1. Ga2Al2N2PAs (space group No. 42): r²SCAN+SOC volume 15.6 Å³/atom
2. NaYSTe (space group No. 65): DFT (LDA) volume 24.9 Å³/atom